CHCCCHCC on Ru(10-11) | rev-vdW-DF2 | shortest adsorbate-to-substrate C–Ru bond distance 2.04 Å | d_max(C-C) within the adsorbate 1.44 Å | C-H bond length of the adsorbed species 1.10 Å
(2,4-dimethylpentadienyl)(ethylcyclopentadienyl)ruthenium adsorbed on bare RuO2(110), coverage 0.85 per nm², intact | r2SCAN+rVV10 (remark: the slab's magnetism is unchecked; the slab's magnetism is probably much exaggerated) | shortest C(adsorbate)-Ru(surface) bond length 2.22 Å | shortest H(adsorbate)-Ru(surface) bond length 2.05 Å | largest Ru-C bond length change, adsorbed minus free molecule 0.189 Å | largest C-H bond length change, adsorbed minus free molecule 0.045 Å | largest adsorption-induced change in C-C bond length -0.015 Å
Ru(EtCp)2 adsorbed on Ru/Si-terminated CsCl-type RuSi(110) | rev-vdW-DF2 | shortest adsorbate-to-substrate C–Ru bond distance 2.52 Å | d_max(C-C) within the adsorbate 1.53 Å | longest Ru-C bond length in the adsorbate 2.21 Å